At the DFT-HSE06 level, the scandium–nitrogen complex (Sc_{Zr}–N_{O}) in monoclinic ZrO₂ (charge -1, spin 1/2, on the O site with 4 Zr at a mean 2.21 Å, about C1 symmetry, nucleus: O with 3 Zr at 2.15 to 2.28 Å and 1 Sc at 2.20 Å, 2.69 Å from the atom with the most spin) (remark: this charge is never the stable one) shows a net p spin on the atom (in its PAW sphere) of 0.030 electrons.

According to RPBE//r2SCAN+rVV10, the reaction SiH2Cl2(g) → SiH2Cl* + Cl* (dissociative adsorption; SiH2Cl goes to the N atom and Cl to the Al atom) at two bonded surface atoms (bare Al and bare N) on bare AlN(112̄0) (cell area 1.07 nm²) (remark: not checked against measurements) has an adsorption energy before reaction (negative if bound) of -1.32 eV and a reaction energy (from the separated reactants to the product) of -1.66 eV.

According to transition-state theory on r2SCAN+rVV10 with PBEsol's prefactor, an isolated Bi adatom on Rh(110) (remark: this method missed its lab check on barriers; the slab's magnetism may be an artefact; the prefactor is assumed, and may be tenfold off) has a rate per path of exchange with a surface atom (25 °C) of 9.7e-08 s⁻¹, a rate per path of exchange with a surface atom (100 °C) of 0.00067 s⁻¹, a rate per path of exchange with a surface atom (250 °C) of 16 s⁻¹ and a rate per path of exchange with a surface atom (400 °C) of 4200 s⁻¹.

According to DFT-r2SCAN, an O atom (bonded to 2 In and 2 Zn at 2.03 to 2.32 Å) in a-InGaZnO (In:Ga:Zn = 5:1:3) (defect-free, melt-quenched sample 5) (remark: such values missed their lab check; a learned potential made the glass) has a quadrupole coupling C_Q of ¹⁷O of 4.35 MHz and a field-gradient asymmetry η of 0.41.

According to r2SCAN on r2SCAN+rVV10 geometries, intact adsorbed MgCp2 on TiO₂(101) (anatase, clean surface) (0.86 nm⁻² coverage) (remark: partly dissociated, with a bond stretched by over 18%) has a shift of the vacuum level by the adsorbate (relative to the adsorbate-free surface) of -0.07 eV.

According to DFT-r2SCAN, Al on Si's site next to As on Si's site in 4H-SiC in P63mc (4H polytype, charge 0, on the Si site with 4 C at 1.89 to 1.90 Å and the Si site with 4 C at 1.88 to 1.89 Å) has a Bader charge of C (one atom 1.2 Å from the defect's centre) of -2.27 e, a Bader charge of C (mean over 2 atoms 2.5 Å from the defect's centre, the lower in value of 2 sorts there) of -2.79 e, a Bader charge of C (mean over 2 atoms 2.5 Å from the defect's centre, the higher in value of 2 sorts there) of -2.25 e, a Bader charge of C (one atom 3.3 Å from the defect's centre, the lower in value of 2 sorts there) of -2.79 e, a Bader charge of C (one atom 3.3 Å from the defect's centre, the higher in value of 2 sorts there) of -2.27 e and a Bader charge of Si (mean over 2 atoms 3.4 Å from the defect's centre) of 2.74 e.

At the PBE0-D3(BJ) on r2SCAN+rVV10 geometries level, the reaction Ge-S + NH3 → Ge-NH2 + H-S of one molecule with one Ge-S bond in GeS₂ glass (for the bond with the lowest-lying transition state identified) (remark: barely checked against measurements; a learned potential made the glass; probably about 0.2 eV too low, to judge by coupled cluster on molecules; the attacked bond doesn't fully break) shows an activation barrier (from the molecule's lowest state beside the bond) of 1.75 eV.

According to r2SCAN+rVV10, the reaction Zn-O + HF → Zn-F + H-O of one molecule with one Zn-O bond in ZnSnO₃ glass (single representative site, bond length 1.93 Å, nearest neighbors 4 O for the attacked Zn and 3 Zn and 1 Sn for the leaving O, whose other bonds lie at 110°, 119° and 126° to the breaking bond) (remark: this method missed its lab check on reaction energies; a learned potential made the glass; other bonds change too; the search is unsure in glasses with a metal; the molecule falls apart with no barrier; the attacked bond doesn't fully break) has a free energy of reaction (each gas at 1 bar, 25 °C) of -0.09 eV, a free energy of reaction (each gas at 1 bar, 400 °C) of 0.51 eV and a free energy of reaction (each gas at 1 bar, 900 °C) of 1.27 eV.

At the DFT-HSE06 level, a V_O + NH complex near the a-Al₂O₃/a-SiO₂ interface (a-Al₂O₃ side of interface 1, d = 0.6 Å) (remark: one site in one model) shows a net spin moment (charge state +2) of 0.00 μB.

At the DFT-r2SCAN level, the oxygen–magnesium complex (O_{P}–Mg_{Ga}) in zincblende GaP in F4̄3m (charge -1, Cs symmetry, atom: the defect's O, with 2 Ga and 1 Mg as neighbours) shows an on-site force constant (stiffest axis, with all other atoms held) of 13.3 eV/Å², an on-site force constant (middle axis, with all other atoms held) of 12.0 eV/Å² and an on-site force constant (softest axis, with all other atoms held) of 2.84 eV/Å².

According to r2SCAN ΔSCF on r2SCAN+rVV10 geometries, a surface Pt atom (bonded to H and 9 Pt, and to Si of the adsorbate; 0.1 Å above the adsorbate-free surface's top heavy atom; one of 3 alike) beside reacted Si2H6 (split into 2 × SiH (on Pt) and 4 × H (on Pt)) on pristine Pt(111) (0.94 nm⁻² coverage) (remark: its lab check passed, but had no case like this; other products may be lower) has a core-level Pt 4f7/2 binding energy (from the Fermi level, calibrated to one measured line) of 71.70 eV, a core-level Pt 4f7/2 binding-energy shift (relative to the substrate's own line) of 0.64 eV, an initial-state part of the Pt 4f7/2 shift (relative to the substrate's own line) of 0.16 eV and a final-state (screening) part of the Pt 4f7/2 shift (relative to the substrate's own line) of 0.48 eV.

At the DFT-r2SCAN level, wurtzite Al0.67Sc0.33N with As on 8.33% of the anion sites (stress-free, one quasi-random Al32Sc16N44As4 cell) shows a static permittivity perpendicular to c (at fixed strain) of 10.81 and a static permittivity along c (at fixed strain) of 14.03.

According to PBEsol on HSE06 geometries, the nickel–indium complex (Niᵢ–In_{Si}) in diamond cubic Si in Fd3̄m (charge 0, spin 1/2, about Cs symmetry, nucleus: Ni with 5 Si at 2.27 to 2.37 Å and 1 In at 2.53 Å, part of the defect and with the most spin) (remark: not checked against measurements) has a quadrupole coupling eQVzz/h of ⁶¹Ni of 0.93 MHz.

According to RPBE//rev-vdW-DF2, the reaction Ru(EtCp)(dmpd)* → Ru(dmpd)* + (EtCp)* on Ru(10-15) precovered with 5.9 O per nm² (1.69 nm² cell, dmpd: 2,4-dimethylpentadienyl) (remark: the barrier may be far too high, as the path may not begin at the reactant's lowest pose; the layer rearranges into a higher form than its reference, and a lower one may exist; the search may have missed a lower arrangement of the layer; the clean surface's value is doubtful) has an energy of the transition state less that on the clean surface, both relative to the gas of 3.00 eV.

According to DFT-r2SCAN, an In atom (bonded to 5 O; to 6 O without the defect; 2.69 Å from the defect) at an O vacancy (charge 0; the missing O was bonded to 4 In; nearest metals In at 1.8 Å, In at 2.0 Å, In at 2.4 Å, In at 2.7 Å and In at 3.9 Å) in amorphous In-Ga-Zn oxide (In:Ga:Zn = 10:1:1) (remark: not checked against measurements; a learned potential made the glass; with the core hole its sign may differ) has an initial-state In 1s binding-energy shift (relative to its element's mean in the defect-free film) of 0.70 eV and an initial-state In 1s binding-energy shift (relative to the same atom without the defect) of 0.18 eV.

According to r2SCAN on HSE06 geometries, the magnesium–carbon complex (Mg_{Hf}–C_{O}) in HfZrO₄ in Pc (polar orthorhombic phase, Hf and Zr in alternate (001) planes, charge -1, spin 1/2, on the O site with 2 Hf and 1 Zr at a mean 2.11 Å, about C1 symmetry, nucleus: Mg with 6 O at 1.96 to 2.44 Å and 1 C at 2.33 Å, part of the defect, 2.33 Å from the atom with the most spin) (remark: the isotropic part lacks core polarization) has an isotropic ²⁵Mg hyperfine coupling a of 2.29 MHz and an axial ²⁵Mg hyperfine coupling b (A∥ = a + 2b) of -0.46 MHz.

According to DFT-HSE06, the fluorine–aluminum complex (F_{O}–Al_{Hf}) in orthorhombic HfO₂ in Pca2₁ (charge +1, spin 1/2, on the O site with 3 Hf at a mean 2.10 Å, about C1 symmetry, nucleus: Hf with 7 O at 2.01 to 2.30 Å, 2.3 Å from the atom with the most spin) (remark: a lower, rearranged state exists; the electron may be partly the host's own; the isotropic part lacks core polarization) has a principal ¹⁷⁷Hf hyperfine value (smallest in size) of -8.76 MHz, a principal ¹⁷⁷Hf hyperfine value (middle in size) of -9.00 MHz and a principal ¹⁷⁷Hf hyperfine value (largest in size) of -9.56 MHz.

According to rev-vdW-DF2, adsorbed cyclo[C(CH₃)(NCH₃)N(CH₃)SiH₂] on Ni–Si-terminated NiSi(010) (lattice setting b < a < c) (remark: a bond is so stretched that an adsorbate may be little more than its pieces; some starts fell apart, so it may be short-lived) has a shortest bond from adsorbate N to surface Si of 1.93 Å, a shortest bond from adsorbate C to surface Ni of 2.10 Å, a shortest bond from adsorbate Si to surface Ni of 2.26 Å, a shortest bond from adsorbate H to surface Ni of 1.65 Å, a longest C-N bond length within the adsorbate of 1.56 Å and a C-C bond length within the adsorbate of 1.51 Å.

According to r2SCAN+rVV10, a shorted capacitor of wurtzite Al0.67Sc0.33N (0001) between Pt(111) electrodes (8 cation planes thick, ordered alloy with zigzag chains of the rarer cation, fcc Pt strained to fit the film, abrupt single-domain model, with Nb in place of the metal of the electrode's first plane at its top interface, polarized toward the top interface, at the interface that the polarization points away from) (remark: not checked against measurements; an electrode reconstructed) has an areal density of contacts from the film's N to the electrode's Pt of 10.9 per nm², a shortest length of contacts from the film's N to the electrode's Pt of 2.09 Å, a mean length of contacts from the film's N to the electrode's Pt of 2.12 Å, an areal density of contacts from the film's Sc to the electrode's Pt of 14.5 per nm², a shortest length of contacts from the film's Sc to the electrode's Pt of 2.66 Å and a mean length of contacts from the film's Sc to the electrode's Pt of 3.31 Å.

According to PBE0-D3(BJ) on r2SCAN+rVV10 geometries, the reaction Si-CH3 + HBr → Si-Br + CH4 of one molecule with one Si-CH3 bond in organosilicate glass (SiCOH) with one methyl group to three Si (modelled as Si30C10O55H30) (at one 1.83 Å bond picked as typical, with the attacked Si bonded to 3 O and 1 C, and the leaving C to 3 H and 1 Si at angles of 110°, 111° and 111° to the bond) (remark: not checked against measurements; the glass is a bond-switching model) has an energy of the molecule beside the bond before it reacts (relative to the free gas and the empty glass) of -0.12 eV.

According to r2SCAN ΔSCF on r2SCAN+rVV10 geometries, a C atom (in a molecule with no bond to the surface; bonded to 2 O and C) of intact adsorbed tBuCOOH on trimethylsilylated α-cristobalite SiO₂(101) (2.4 OSiMe3/nm², 2.4 OH/nm²) (0.61 nm⁻² coverage) (remark: its lab check passed, but had no case like this; one of several forms of this termination; at best metastable, as a reacted form is lower) has a core-level C 1s binding energy (from the vacuum level of the adsorbate-free surface, calibrated to one measured line) of 293.71 eV.

According to rev-vdW-DF2, H₂ adsorbate on Ni₂Al₃(101̄1), Al-terminated has a zero-point energy change on adsorption of 0.03 eV, a net Bader charge on the adsorbate of -0.02 e, a work function change on adsorption (one adsorbate per 1.21 nm²) of -0.03 eV and a highest harmonic wavenumber of the adsorbate of 4255 cm-1.

At the r2SCAN on HSE06 geometries level, iron incorporated on the yttrium sublattice (Fe_{Y}) in cubic Y₂O₃ (charge 0, spin 5/2, on the Y site with 6 O at a mean 2.28 Å, about S6 symmetry, nucleus: O with 1 Fe at 2.13 Å and 3 Y at 2.27 to 2.32 Å, 2.13 Å from the atom with the most spin, mean of 6 alike) (remark: in a test radical the isotropic part was over 25% off the all-electron value) shows an isotropic ¹⁷O hyperfine coupling a of -11.1 MHz and an axial ¹⁷O hyperfine coupling b (A∥ = a + 2b) of -2.40 MHz.

At the r2SCAN with half a core hole level, an O atom (neighbours Zn at 1.93 Å (which has 4 O), Zn at 1.95 Å (5 O), In at 2.05 Å (5 O)) in a-InGaZnO (In:Ga:Zn = 2:1:3) (sample 4, generated by quenching, no defect introduced, smeared by 1 eV, energy axis anchored to the peak position measured for ZnO) (remark: not checked against measurements; a learned potential made the glass) shows a peak cross-section of the O K-edge absorption (1st of 3 peaks) of 1.00 Mb, a peak cross-section of the O K-edge absorption (2nd of 3 peaks) of 1.25 Mb and a peak cross-section of the O K-edge absorption (3rd of 3 peaks) of 0.68 Mb.

According to transition-state theory on r2SCAN+rVV10, a single Cu adatom on Al(111) with Zn in a quarter of its top layer (remark: not checked against measurements; the added element's arrangement is assumed; only a scale, as the barrier is under 3 kT) has a rate per path of hopping in the easiest direction (400 °C) of 1.6e+11 s⁻¹.

At the harmonic transition-state theory on optB88-vdW//rev-vdW-DF2 level, the reaction MoCp(CO)2(NO)* → MoCp(CO)(NO)* + CO* on Mo(110) precovered with 6.8 O per nm² (supercell area of 1.75 nm²) (remark: the same calculation in rev-vdW-DF2 missed its lab check on clean surfaces' barriers; an adsorbed state may be short-lived; the barrier may be too high, as the path starts above the reactants' lowest state; may be too fast, as any rise to the separated fragments isn't counted) shows a log10 of the forward rate constant in s⁻¹ (200 °C) of 3.7, a log10 of the forward rate constant in s⁻¹ (300 °C) of 5.4 and a log10 of the forward rate constant in s⁻¹ (400 °C) of 6.6.

According to DFT-r2SCAN, a Zn atom (bonded to 4 O at 1.89 to 2.05 Å) in amorphous ternary oxide containing gallium and zinc in a mole ratio of 2 to 1 (defect-free, melt-quenched sample 5) (remark: such values missed their lab check; a learned potential made the glass) has a quadrupole coupling C_Q of ⁶⁷Zn of 22.8 MHz and a field-gradient asymmetry η of 0.36.

According to r2SCAN-D4/SMD//B3LYP-D4, the reaction of Si(NH₂)₃-N(SiH₃)₂ (cluster model of silicon nitride) with H₂O₂ in water that cleaves the Si-N bond of the cluster while leaving the O-O bond of H₂O₂ intact (3 additional explicit H₂O, etchant at 1 mol L⁻¹, associative reaction path) (remark: this method missed its lab check) has a Gibbs energy of the reactant complex relative to the separated reactants (25 °C) of 4.1 kJ/mol, a Gibbs energy of the first transition state relative to the separated reactants (Si-O forms, 25 °C) of 45.4 kJ/mol, a Gibbs energy of the first intermediate relative to the separated reactants (adduct, 25 °C) of -12.0 kJ/mol, a Gibbs energy of the second transition state relative to the separated reactants (H transfer, 25 °C) of 0.4 kJ/mol, a Gibbs energy of the second intermediate relative to the separated reactants (adduct, 25 °C) of -10.9 kJ/mol and a Gibbs energy of the third transition state relative to the separated reactants (Si-O forms and H transfer, 25 °C) of 29.2 kJ/mol.

According to DFT-r2SCAN, a Ga atom (bonded to 5 O; to 4 O without the defect; 3.51 Å from the defect) at an O vacancy (charge 0; the missing O was bonded to 1 In and 2 Ga; nearest metals In at 1.3 Å, Ga at 1.6 Å, In at 3.5 Å, Ga at 3.5 Å and Ga at 3.5 Å) in amorphous ternary oxide containing indium and gallium in a mole ratio of 1 to 1 (remark: such values missed their lab check; a learned potential made the glass; includes a lasting rearrangement of the glass) has a quadrupole coupling C_Q of ⁷¹Ga of -19.9 MHz and a field-gradient asymmetry η of 0.64.

According to DFT-HSE06, S on As's site next to interstitial H in zinc-blende GaAs in F-43m (net spin 0 μB at charge +2 and 1 μB at charge +1, in a metastable form at charge +2) (remark: one charge is never the lowest (negative U); the pair isn't bound at some charges; other motions may carry the capture; such barriers missed their lab check, and real ones can be far lower) has a Marcus capture barrier (electron capture at charge +2) of 0.00 eV.

At the r2SCAN+rVV10 with HSE06 band edges level, lead incorporated on the antimony sublattice (Pb_{Sb}) in tellurantimony (Sb₂Te₃) (under the most favourable growth conditions for the dopant, Δμ_Pb = -0.97 eV and Δμ_Sb = -0.33 eV relative to the elemental phases) (remark: an unsure finite-size correction; not checked against measurements) shows a formation energy with Fermi level at valence band top (charge -1) of 0.11 eV and a formation energy with Fermi level in mid gap of -0.10 eV.

According to DFT-r2SCAN, a Ga atom (bonded to 4 O; 3.53 Å from the defect) at interstitial H (charge +1; as a hydroxyl; nearest metals Ga at 2.4 Å, In at 2.8 Å, Ga at 2.8 Å, Ga at 3.0 Å and In at 3.1 Å) in a-InGaZnO (In:Ga:Zn = 1:4:1) (remark: not checked against measurements; a learned potential made the glass; without the cell's charged background, about 0.2 eV higher per unit of positive charge; with the core hole its sign may differ) has an initial-state Ga 1s binding-energy shift (relative to its element's mean in the defect-free film) of 0.35 eV and an initial-state Ga 1s binding-energy shift (relative to the same atom without the defect) of 0.10 eV.